{"compound": "bare Ru(0001)", "system": "surface Ru atom (bonded to 9 Ru, and to C and Ga of the adsorbate; 0.1 Å above the adsorbate-free surface's top heavy atom; one of 3 alike) beside intact adsorbed GaEt3, coverage 0.99 per nm²", "method": "r2SCAN on r2SCAN+rVV10 geometries", "remark": "at best metastable, as a reacted form is lower", "Bader charge on Ru in the ground state [e]": -0.01, "Ru Bader charge (core-hole state, incl. hole charge) [e]": -0.27}